{"formula": "H2 adsorbate on Rh(100)", "xc": "detailed balance with unit sticking on optB88-vdW//rev-vdW-DF2", "remark": "the same calculation in rev-vdW-DF2 missed its lab check on binding energies; some starts fell apart, so it may be short-lived", "log10 of the rate constant for desorption in s⁻¹ at 200 °C": 11.1, "log10 of the rate constant for desorption in s⁻¹ at 300 °C": 11.1, "log10 of the rate constant for desorption in s⁻¹ at 400 °C": 11.1}